PW91 predicts that Pt3In2 (space group P63/mmc) has a density of states within about 0.4 eV of the Fermi energy of 0.204 states/eV per atom.
DFT-PBE predicts that Au substituting for Al in TaAl3 (space group Pm-3m) (1 in 24) has a density of states within about 0.4 eV of the Fermi energy of 0.558 states/eV per atom.
DFT-PBEsol predicts that a neutral Ru vacancy (site 1 of 3) in Ru3Ir5 (space group Amm2) (32-atom cell) has a density of states within about 0.4 eV of the Fermi energy of 0.968 states/eV per atom.
DFT-PBEsol predicts that Pd_Cu in AlCu (space group R3̄m) (1 in 16) has a density of states within about 0.4 eV of the Fermi energy of 0.320 states/eV per atom.
DFT-PBE gives a neutral O vacancy (next to 2 Ir and 1 W) in IrWO5 (space group Amm2) (28-atom cell) a density of states within about 0.4 eV of the Fermi energy of 0.311 states/eV per atom.
PW91 predicts that Mo_Ti in Hf₂TiC₃ (space group P2/m) (1 in 4) has a density of states within about 0.4 eV of the Fermi energy of 0.228 states/eV per atom.
DFT-PBE predicts that B_Si (site 3 of 4) in Sn₂Si₄C₅Ge (space group Cm) (12.5% B) has a density of states within about 0.4 eV of the Fermi energy of 0.064 states/eV per atom.
DFT-r2SCAN gives Sb_Cu (3-fold site) in hexagonal CuS (16.7% Sb) (remark: doubtful: the cell's symmetry or starting geometry may have kept it from a lower structure) a density of states within about 0.4 eV of the Fermi energy of 0.440 states/eV per atom.
DFT-PBE gives HfWCo2Si2 (space group Pmc21) a density of states within about 0.4 eV of the Fermi energy of 0.518 states/eV per atom.
DFT-PBE gives neutral Cᵢ in W (32-atom cell) a density of states within about 0.4 eV of the Fermi energy of 0.509 states/eV per atom.
DFT-PBE predicts that TaPb₂SiGe₄ (space group P4̄2m) (remark: doubtful) has a density of states within about 0.4 eV of the Fermi energy of 0.502 states/eV per atom.
revPBE predicts that Ta₂NbN₃ (space group P6̄) has a density of states within about 0.4 eV of the Fermi energy of 0.121 states/eV per atom.
DFT-r2SCAN gives C16 Zr₂Fe a density of states within about 0.4 eV of the Fermi energy of 0.973 states/eV per atom.
DFT (LDA) gives Ti_V in SbVS₄ (space group P6̄m2) (1 in 4) a density of states within about 0.4 eV of the Fermi energy of 0.584 states/eV per atom, a degree of spin polarisation around E_F of -4.02 %, a total spin magnetic moment of the cell of 2.309 μ_B and a largest on-site spin moment of 0.664 μ_B.
DFT-PBE gives TaSi₅C₆ (space group P3m1) (remark: doubtful: the average over energy may be far from the value at the Fermi level itself, and can even change the other way) a density of states within about 0.4 eV of the Fermi energy of 0.182 states/eV per atom.
DFT-PBEsol predicts that CuZn (space group R3̄m) has a density of states within about 0.4 eV of the Fermi energy of 0.247 states/eV per atom, an unscreened plasma energy averaged over polarisation directions of 9.728 eV, an intraband plasma frequency ω_p (E ∥ ab) of 9.735 eV, a Drude ħω_p (c-axis component) of 9.714 eV, a product of resistivity and electron mean free path, averaged over directions of 7.083 10⁻¹⁶ Ω m² and an in-plane ρλ product of 7.082 10⁻¹⁶ Ω m².
DFT-PBE gives TaVC (space group P3̄m1) a density of states within about 0.4 eV of the Fermi energy of 0.473 states/eV per atom.
DFT (LDA) gives P substituting for S (next to 3 Hf) in WHfS4 (space group P-6m2) (25% P) a density of states within about 0.4 eV of the Fermi energy of 0.259 states/eV per atom.
r2SCAN+D3(BJ) gives CaCuP (space group P63/mmc) (remark: doubtful: the average over energy may be far from the value at the Fermi level itself, and can even change the other way) a density of states within about 0.4 eV of the Fermi energy of 0.163 states/eV per atom.
revPBE predicts that PtNi₃Si₄ (space group Pmc2₁) has a density of states within about 0.4 eV of the Fermi energy of 0.276 states/eV per atom.
DFT-r2SCAN predicts that Mo_Ti in Ti₂Cu (space group I4/mmm) (1 in 18) has a density of states within about 0.4 eV of the Fermi energy of 0.827 states/eV per atom.
DFT-PBE gives a neutral N interstitial in NbWMoSi6 (space group Imm2) (27-atom cell) a density of states within about 0.4 eV of the Fermi energy of 0.222 states/eV per atom.
DFT-PBE gives a neutral N vacancy (next to 3 Hf and 3 Ti) in HfZrTiN3 (space group P3m1) (24-atom cell) a density of states within about 0.4 eV of the Fermi energy of 0.381 states/eV per atom.
PBE+D3(BJ) gives I substituting for Te in IrTe2 (space group P-3m1) (1 in 18) (remark: doubtful) a density of states within about 0.4 eV of the Fermi energy of 0.484 states/eV per atom.